Calculated properties

- SnSrTi2O6 [Fm-3m]: PBE (remark: doubtful: it includes the strain energy of another functional's geometry) enthalpy of formation -2.65 eV/atom
- Cd₃Se₂Te [#139]: r2SCAN (remark: doubtful: it includes the strain energy of another functional's geometry) enthalpy of formation -0.53 eV/atom